| crystal | space group | case | method | remark | result |
|---|---|---|---|---|---|
| Ti4AuZnC2 | P-6m2 | (11-20) surface plane, t_film = 7.6 Å | DFT (r2SCAN) | - | average DOS within approximately ±0.2 eV of the Fermi level 0.615 states/eV per atom |
| SrSc4Zn5 | - | (110) slab, film thickness ~7 Å, plane indexed on the ordered lattice | DFT (PBEsol) | - | average DOS within approximately ±0.2 eV of the Fermi level 0.925 states/eV per atom |
| ScIrCoSn | F-43m | (110) surface plane, t_film = 6.7 Å | hybrid DFT (HSE06) | - | work function φ 4.08 eV |
| Sc3Se | Pnma | substitutional lanthanum impurity at the scandium site (LaSc) (14-fold site), on 1 of 24 sublattice sites | DFT (PBEsol) | - | energy of substitution 0.35 eV |
| ZrSnS4 | Pmc2_1 | - | r2SCAN+D3(BJ) | - | calculated energy gap 0.45 eV |
| SnTaNbO6 | Cm | neutral O vacancy (site 6 of 6), 27-atom cell | DFT (LDA) | - | calculated energy gap between occupied and unoccupied states 0.685 eV |
| Y2ZrSb3 | I4/mmm | (001) surface plane, t_film = 9.0 Å | hybrid DFT (HSE06) | - | average DOS within approximately ±0.2 eV of the Fermi level 0.285 states/eV per atom |
| Sc5SbTe4 | I4/m | substitutional bromine impurity at the tellurium site (BrTe), on 1 of 12 sublattice sites | BEEF-vdW | doubtful: it includes the strain energy of another functional's geometry | energy of substitution 0.32 eV |
| Y8C3NS4 | R-3m | neutral missing sulfur atom (VS) (site 1 of 2), 32-atom supercell | SOGGA | - | average DOS within approximately ±0.4 eV of the Fermi level 0.237 states/eV per atom |
| CSiO4 | P2_1 | substitutional gallium impurity at the carbon site (GaC), on 1 of 4 sublattice sites | DFT (PBEsol) | - | total spin magnetic moment of the cell 1 μ_B; largest single-site spin moment (m_max) 0.217 μ_B |
| ordered In0.5Al0.25Ga0.25Se0.75Te0.25 | Pm | - | AK13 | - | mh* (harmonic average over directions) 0.547 m₀ |
| Ba2AgLiTe2F2 | P-4m2 | - | hybrid DFT (HSE06) | - | atomic volume 25.0 Å³ per atom |
| W2Mo2Co | Cm | - | PET-OMat-S (machine-learned potential) | - | compression modulus 237 GPa |
| SnGe2Si7 | Imm2 | neutral Ge vacancy (next to 2 Si and 2 Sn), 50-atom cell, from the pure elements | DFT (r2SCAN) | - | formation energy 1.95 eV |
| Hf2CN | I4_1/amd | (001) surface plane, t_film = 9.1 Å | hybrid DFT (HSE06) | - | average DOS within approximately ±0.2 eV of the Fermi level 0.130 states/eV per atom |
| BaScAs | P4/nmm | - | hybrid DFT (HSE06) | - | calculated energy gap 0.00 eV |
| TiCo2Al2 | I4/mmm | neutral Al-on-Co antisite, 25-atom cell, from the pure elements | DFT (PBEsol) | - | formation energy -0.21 eV |
| Pd3Ni | I4/mmm | (100) surface plane, t_film = 3.8 Å | MEAM (force field) | - | surface energy per unit area 1.71 J/m2 |
| V4WRu | Cmmm | (100) surface, 6.3 Å film | MACE-MPA-0 (machine-learned potential) | - | surface energy per unit area 2.57 J/m2 |
| Co2Se3 | R-3c | (0001) surface plane, t_film = 5.2 Å | MS-PBEl | - | magnetic moment 0.20 μ_B/atom |
| K3Cu2O4 | Cmcm | neutral missing potassium atom (VK) (6-fold site), 36-atom supercell | DFT (PBEsol) | - | average DOS within approximately ±0.4 eV of the Fermi level 0.339 states/eV per atom; spin polarization ratio near the Fermi energy 36.60 %; total spin magnetic moment of the cell 2.973 μ_B; largest single-site spin moment (m_max) 0.325 μ_B |
| Ta5Ti3C8 | R3m | - | MACE-MPA-0 (machine-learned potential) | - | Hill shear modulus 214.7 GPa; Young's modulus E in the Hill approximation 528.8 GPa; second-order elastic constant C11 600.5 GPa; second-order elastic constant C12 176.6 GPa; second-order elastic constant C13 204.8 GPa; second-order elastic constant C33 583.5 GPa |
| PbPo | Fm-3m | (110) surface, 9.3 Å film | hybrid DFT (HSE06) | - | CBM depth below vacuum 3.87 eV |
| Cs2RuCl6 | Fm-3m | - | AM05 | - | calculated energy gap 0.00 eV |